First-principles data

crystal	symmetry	method	result	experiment
CoFe₄B₂P	I4/mcm	DFT-r2SCAN	density 7.35 g/cm³; energy above competing phases 59 meV/atom; cohesive energy 5.16 eV/atom; states at Fermi level 0.79 per eV per atom	-
Ga8C	P21/c	DFT-r2SCAN	density 5.59 g/cm³; energy above competing phases 52 meV/atom; cohesive energy 3.32 eV/atom; states at Fermi level 0.15 per eV per atom	-
NbFeO₂F₄	Cmmm	r2SCAN+U+rVV10	density 3.49 g/cm³; energy above competing phases 167 meV/atom	-
SrRu2O4	I4/mmm	DFT-r2SCAN	density 5.70 g/cm³; energy above competing phases 127 meV/atom; cohesive energy 5.27 eV/atom	-
cobalt palladium sulfide Co₄Pd₁₂S₇	I-43m	DFT-r2SCAN	density 8.34 g/cm³; energy above competing phases 207 meV/atom; cohesive energy 3.98 eV/atom; states at Fermi level 0.50 per eV per atom	-
Ca2SnS4	P2/m	r2SCAN+rVV10	density 3.39 g/cm³; energy above competing phases 229 meV/atom; cohesive energy 4.30 eV/atom	Ca2SnS4 (orthorhombic, Pnma): density = 2.9256 g/cm³ (calculated from X-ray cell)
lithium erbium oxide LiErO₂	I4₁/amd	DFT-r2SCAN	density 6.99 g/cm³; energy above competing phases 16 meV/atom	-
magnesium vanadium oxide Mg₅V₃O₈	R-3m	r2SCAN+U	density 4.35 g/cm³; energy above competing phases 7 meV/atom	-